Simulation summary

| crystal | space group | system | functional | remark | result | measured |
|---|---|---|---|---|---|---|
| C10H14O4Pt | P-1 | - | LDA | doubtful | orientationally averaged effective hole mass (harmonic average) 2.146 m0 | - |
| ordered Cs0.5Li1.5S | P-4m2 | - | PBEsol | - | orientationally averaged effective hole mass (harmonic average) 1.205 m0 | - |
| MgZnPbMnO6 | R3 | - | r2SCAN+rVV10 | doubtful | orientationally averaged effective hole mass (harmonic average) 2.273 m0 | - |
| BN (boron nitride) | P-6m2 | +3% [1-100] uniaxial strain | r2SCAN+rVV10 | doubtful | orientationally averaged effective hole mass (harmonic average) 1.283 m0 | - |
| wurtzite zinc telluride | - | - | PBEsol | - | orientationally averaged effective hole mass (harmonic average) 0.228 m0 | ZnTe (zinc blende, F-43m): hole mass = 0.6 m_e (single value) |
| SnBr4 (tin tetrabromide) | C2/c | 8 GPa | r2SCAN | - | orientationally averaged effective hole mass (harmonic average) 0.599 m0 | - |
| Zn2Pb4I11Br | Pm | - | LDA | - | orientationally averaged effective hole mass (harmonic average) 1.427 m0 | - |
| Sr5Bi2OTe | P4/mmm | - | TASK | - | orientationally averaged effective hole mass (harmonic average) 0.298 m0 | - |
| tetragonal zircon BVO | - | - | MS0 | - | orientationally averaged effective hole mass (harmonic average) 0.765 m0 | - |
| Mg3CrO6 | R3 | - | PBEsol | - | orientationally averaged effective hole mass (harmonic average) 1.434 m0; G_Hill 54.72 GPa; Young's modulus E in the Hill approximation 143.4 GPa; elastic constant C11 239.2 GPa; elastic constant C12 92.41 GPa | - |
| Cd5HgS4Se2 | P3m1 | - | r2SCAN | - | orientationally averaged effective hole mass (harmonic average) 0.299 m0 | - |
| CBrN | Imm2 | - | TASK | - | orientationally averaged effective hole mass (harmonic average) 1.563 m0 | - |
| orthorhombic zinc germanium nitride | Pna21 | +2.25% [100] uniaxial strain | PBEsol | - | orientationally averaged effective hole mass (harmonic average) 0.514 m0; ΔE vs. the undeformed cell 4.438 meV/atom; uniaxial stress σ (positive in tension) 5.891 GPa | - |
| Zr6MoWN12 | Cm | - | r2SCAN | - | orientationally averaged effective hole mass (harmonic average) 1.714 m0 | - |
| SrMgSn2O6 | R3 | with the lattice vectors of MgCdSn2O6 | r2SCAN | doubtful | orientationally averaged effective hole mass (harmonic average) 2.857 m0 | - |
| Mg2HfZrN4 | P2/m | -2% biaxial strain parallel to (001) | MGGAC | - | orientationally averaged effective hole mass (harmonic average) 0.500 m0 | - |